Np$_2$PaRb$_3$Se$_6$ in C2/m, #12 by r2SCAN+rVV10 -> magnetic moment 0.83 μ_B/atom
AgGe$_2$PdSr in I-4m2, #119 by r²SCAN -> electric field gradient V$_{zz}$ at Sr 0.11 ×10²¹ V/m², η of the EFG at Sr 0.00, abs(C$_Q$) for Sr 0.834 MHz, maximum strontium nuclear quadrupole resonance (NQR) frequency 0.139 MHz, electric field gradient V$_{zz}$ at Pd 2.27 ×10²¹ V/m², η of the EFG at Pd 0.00
Sc3AlO in Pm-3m by r²SCAN -> computed energy band gap 0.00 eV
Ag$_2$Zn$_9$Zr in R-3m, #166 by r²SCAN -> free-carrier plasma energy without interband screening 2.96 eV, lowest bare plasma energy over all polarisations 2.78 eV, energy of the lowest-lying plasmon 12.18 eV, solar absorptance of an opaque sample 40 %, T$_{vis}$ of a 10 nm film 18 %, hyperbolic bandwidth 0.00 eV